DFT results

formula  space group  theory  result
orthorhombic LuFeB2  Pnma  DFT-PBE  maximum magnetic moment on an individual atom 0.94 μB; magnetisation μ0M 0.25 T; magnitude of the spin polarisation P at the Fermi energy 14 %; energy of the lowest non-ferromagnetic order relative to the ferromagnetic state 33 meV per magnetic atom
VOBr2  Immm  r²SCAN+rVV10  largest principal effective mass of holes 5.91 m0; energy separation to the next band at the valence band maximum 0.62 eV; smallest splitting between the lowest and next conduction bands near the conduction band minimum 0.05 eV; minimum VB1–VB2 splitting over states near the VBM 0.37 eV